DFT results

Bi1 Cl1 Hg1 O2 [P21/m, no. 11] by HSE06+D3 (remark: with a line 98% as strong at 102 cm⁻¹) → HSE06 Raman shift of the most intense line above 50 cm⁻¹ 231 cm^-1